Simulation summary

[r²SCAN+rVV10] bare silicon (100) surface with p(2×2) buckled dimers, reaction SiH2Cl2 → SiH2Cl* + Cl* (dissociative adsorption), 1.18 nm² supercell: d_TS(Si-Si) for the new bond = 2.86 angstrom, saddle-point distance R(Cl···Si) of the bond formed in the reaction = 2.34 angstrom, TS bond length of the scissile Si-Cl bond = 2.20 angstrom
[r²SCAN+rVV10] Cu(111) clean surface, reaction Si2H6 → SiH3* + SiH3* (dissociative adsorption), 0.88 nm² surface cell (remark: the saddle may be that of another motion): TS bond length of the Si–Si bond that is cleaved = 3.13 angstrom, lower limit of the transition-state imaginary frequency = 180 cm^-1